Computed values

Boltzmann equation in r²SCAN+U run on manganese orthotitanate [Pnma, #62] finished: coherence fraction κC/κL at room temperature (r2SCAN+U, BTE) = 27.13 %, r2SCAN+U BTE mode-averaged phonon linewidth normalized by frequency at room temperature = 5.27 %
r2SCAN meta-GGA run on Al1 C4 Ta6 [Cmcm, #63] finished: bulk modulus B0 = 255 GPa
Boltzmann transport at a constant relaxation time (r²SCAN's bands fitted to HSE06's, with spin-orbit coupling) run on Bi1 Sb3 Te6 [R3m, #160], temperature: 900, bands: hse06, doping: 19 finished: CRTA Seebeck coefficient α at nh = 10¹⁹ cm⁻³ and T = 900 K = 83 uV/K, hole inertial (conductivity) effective mass at 900 K for p = 10¹⁹ cm⁻³ = 0.34 m₀, Fermi surface complexity factor at a hole concentration of 10¹⁹ cm⁻³ and 900 K = 3.3, p-type power factor maximised over carrier concentration at 900 K for a 10 fs scattering time = 29.5 μW/(cm K²), maximum p-type power factor along the best axis at 900 K (τ = 10 fs) = 34.4 μW/(cm K²), p-type PF_best/PF_worst at 900 K and the optimal doping for the best axis = 1.7
r2SCAN meta-GGA run on Sc5Ag3 [P4/mmm], (110) surface finished: work function = 3.42 eV
AMSET without the carriers' screening of phonons (r²SCAN's bands fitted to HSE06's, with spin-orbit coupling) run on Ag1 Cu1 Ga1 In1 Te4 [I-4, #82] finished: p-type carrier mobility at 600 K computed with AMSET = 78 cm²/(V s), S (AMSET, p = 10¹⁹ cm⁻³, T = 600 K) = 342 uV/K, hole mobility μh at 600 K along the second-highest-mobility axis (AMSET) = 75 cm²/(V s), hole POP scattering rate at 600 K (undoped crystal) = 44.2 per ps, POP share of the total hole scattering rate at 600 K (pure crystal) = 90 %, hole conductivity σp from AMSET (10¹⁹ holes/cm³, 600 K) = 94 S/cm
r²SCAN+U+rVV10 run on Ca2 Cl6 V1 [C2/m, #12] finished: E_form = -2.32 eV per atom
r²SCAN+U run on Fe2 O5 Te1 [P21/c, #14] finished: calculated density = 5.25 g/cc, decomposition energy ΔEd (compound minus competing phases) = 1 meV/atom
r2SCAN meta-GGA run on LiMnTiO4 [P4322] finished: wavenumber of the lowest optical phonon at the Γ point = 70 1/cm
Boltzmann equation in the hybrid HSE06 run on Nb2 O10 Ti1 U1 [Fddd, #70] finished: HSE06 BTE fraction of phonon thermal conductivity arising from intermode tunneling at room temperature = 23.65 %, max-to-min anisotropy ratio of the phonon thermal conductivity at room temperature from HSE06 BTE calculations = 1.42, κL along the lowest-κL direction (HSE06, 300 K) = 2.79 W/m-K, avg. phonon linewidth/frequency (300 K, BTE, HSE06) = 3.17 %, average lattice thermal conductivity at room temperature from the Boltzmann transport equation (HSE06) = 3.42 W/m-K
r2SCAN meta-GGA run on Br1 Co2 La2 [P-6m2, #187] finished: shear elastic modulus = 21 GPa, Young's modulus (Y) = 55 GPa
r2SCAN meta-GGA run on Na3B7O12 [P-1] finished: calculated density = 2.40 g/cc, decomposition energy ΔEd (compound minus competing phases) = -6 meV/atom, cohesive energy (E_coh) = 6.21 eV per atom; vs observed: (Na2O)0.30(B2O3)0.70 (alloy, amorphous): density = 2.34 g/cm³ (annealed glass, batch composition, Archimedes in kerosene)
r²SCAN+rVV10 run on Cu1 In1 Si1 Te4 [I-4, #82] finished: calculated density = 5.67 g/cc, decomposition energy ΔEd (compound minus competing phases) = 18 meV/atom, cohesive energy (E_coh) = 3.31 eV per atom
HSE06 hybrid DFT run on Ir1 O6 Sr4 [R-3c, #167] finished: birefringence Δn (λ = 193 nm, HSE06 bands) = 0.116, index of refraction at λ = 193 nm (HSE06) = 2.54
r2SCAN meta-GGA run on Ag2 Ge1 S3(11-1) slab [Cc, #9] finished: surface energy = 0.36 J m⁻²
HSE06 hybrid DFT run on Al3 Ca1 La1 O7 [P21, #4] finished: computed band gap = 6.02 eV
r2SCAN meta-GGA run on Hf1 N3 Ti2 [P-3m1, #164] finished: shear elastic modulus = 186 GPa, Young's modulus (Y) = 456 GPa